Computed values

When a Cl atom (bonded to Si of the surface; Cl-surface Si 2.06 Å) of reacted Cl2 (split into 2 × Cl (on Si)) on Si0.5Ge0.5(100)-(2×1), with one Cl on each dimer atom (coverage 0.82 per nm²) is calculated with HSE06 ΔSCF on r²SCAN+rVV10 geometries (remark: not checked against measurements; one random arrangement of the alloy; other products may be lower), the core-level Cl 2p3/2 binding-energy shift (relative to Cl bonded to Cl in gaseous Cl2) is -3.14 eV.